r2SCAN+rVV10 run on Be4HgTe5 (I-4, #82) finished: G-modulus = 34 GPa, tensile modulus = 86 GPa